rev-vdW-DF2 run on the reaction Ti(CH3NCH2)(N(CH3)2)3* → Ti(N(CH3)2)3* + CH3NCH2* on Al-terminated Al3Ti(110) (remark: this method missed its lab check; the barrier may be too low, as DFT didn't follow the whole path) finished: transition-state energy relative to the adsorbed reactant = 0.60 eV
optB88-vdW//rev-vdW-DF2 run on cleavage of bromine from surface-bound SiBr2I2, with SiBrI2 and Br both staying adsorbed, on TaSi2(10-12) terminated by silicon (remark: the same calculation in rev-vdW-DF2 missed its lab check; the path may rise further; only an estimate, as no saddle converged; further bonds break past the saddle) finished: transition-state energy relative to the adsorbed reactant = 0.22 eV, apparent activation energy relative to the gas-phase reactant = -0.51 eV
r²SCAN+rVV10//rev-vdW-DF2 run on reaction NiCp(NO)* → Ni(cyclo[CCHCHCHCH])(NO)* + H* on Ni-terminated δ-Ni2Si(100) (axes b < a < c) (remark: the same calculation in rev-vdW-DF2 missed its lab check) finished: transition-state energy relative to the adsorbed reactant = 1.05 eV, apparent activation energy relative to the gas-phase reactant = -2.22 eV
rev-vdW-DF2 run on the reaction cyclo[C(CH2CH3)CH2CH2CH2CH2CH]* → cyclo[C(CH2CH3)CH2CH2CH2CHCH]* + H* on Ru(0001) (remark: this method missed its lab check) finished: transition-state energy relative to the adsorbed reactant = 0.12 eV, apparent activation energy relative to the gas-phase reactant = -1.43 eV
optB88-vdW//rev-vdW-DF2 run on elementary step CHCHCHCHCHC* → CHCHCHCHC* + CH* on Al-terminated γ-phase TiAl(110) (remark: the same calculation in rev-vdW-DF2 missed its lab check) finished: transition-state energy relative to the adsorbed reactant = 0.61 eV
r²SCAN+rVV10//rev-vdW-DF2 run on reaction Co(cyclo[CCHCHCHCH])(CO)2* → Co(CO)2* + cyclo[CCHCHCHCH]* on Co/Si-terminated CoSi(100) (remark: the same calculation in rev-vdW-DF2 missed its lab check; the energy of spin polarization is rev-vdW-DF2's; the barrier may be far too high, as the path may not begin at the reactant's lowest pose; only an estimate, as no saddle converged; the slab's lower magnetic state isn't used) finished: transition-state energy relative to the adsorbed reactant = 1.15 eV
RPBE//rev-vdW-DF2 run on elementary step Ti(HCl)(NH2)* → Ti(NH2)* + HCl* on TiN(100) with mixed N/Ti termination (remark: freeing the products takes more than this barrier; a reactant or product has no intact minimum) finished: transition-state energy relative to the adsorbed reactant = 0.34 eV
RPBE//rev-vdW-DF2 run on CNH(ads) → CN(ads) + H(ads) on NiSi(010) (Ni/Si termination, b < a < c) finished: transition-state energy relative to the adsorbed reactant = 0.95 eV
r²SCAN+rVV10//rev-vdW-DF2 run on CH3CH* → CH3* + CH* on Si-terminated IrSi(011) (lattice parameters b < a < c) (remark: the same calculation in rev-vdW-DF2 missed its lab check) finished: transition-state energy relative to the adsorbed reactant = 2.14 eV
rev-vdW-DF2 run on the reaction W((CH3)3CN)(N(CH3)2)2* → W((CH3)3CN)(N(CH3)2)* + N(CH3)2* on Si-terminated tetragonal WSi2(112) (remark: this method missed its lab check; the barrier may be too low, as DFT didn't follow the whole path) finished: transition-state energy relative to the adsorbed reactant = 0.15 eV
optB88-vdW//rev-vdW-DF2 run on the reaction Ni(iPr-amd)2* → Ni(iPr-amd)* + iPr-amd* on Si-terminated NiSi2(111), iPr-amd: N,N'-diisopropylacetamidinate (remark: the same calculation in rev-vdW-DF2 missed its lab check; the path may rise further; only an estimate, as no saddle converged) finished: transition-state energy relative to the adsorbed reactant = 1.70 eV, apparent activation energy relative to the gas-phase reactant = -1.69 eV
RPBE//rev-vdW-DF2 run on decomposition of surface-bound N(CH3)3 to surface-bound CH3N(CH2)CH3 and hydrogen adatom on Ni(111) finished: transition-state energy relative to the adsorbed reactant = 1.01 eV, apparent activation energy relative to the gas-phase reactant = 1.01 eV
rev-vdW-DF2 run on reaction COH* → OH* + C* on Si-terminated hexagonal MoSi2(10-11) (remark: this method missed its lab check) finished: transition-state energy relative to the adsorbed reactant = 0.69 eV
r²SCAN+rVV10//rev-vdW-DF2 run on the reaction SiH2Br2* → SiHBr2* + H* on Mo(110) (remark: the same calculation in rev-vdW-DF2 missed its lab check; it probably has a faster way to split; the saddle is mainly another motion than the bond's breaking; further bonds break past the saddle) finished: transition-state energy relative to the adsorbed reactant = 0.17 eV, apparent activation energy relative to the gas-phase reactant = -2.86 eV
rev-vdW-DF2 run on surface reaction CHCCH_ads → CHC_ads + CH_ads over W(110) (remark: this method missed its lab check) finished: transition-state energy relative to the adsorbed reactant = 0.38 eV
r²SCAN+rVV10//rev-vdW-DF2 run on HCl(a) → Cl(a) + H(a) dissociation step on the Al/Sc-terminated Al3Sc(111) facet (remark: the same calculation in rev-vdW-DF2 missed its lab check; the path may rise further; probably too high; only an estimate, as no saddle converged) finished: transition-state energy relative to the adsorbed reactant = 0.00 eV, apparent activation energy relative to the gas-phase reactant = -0.39 eV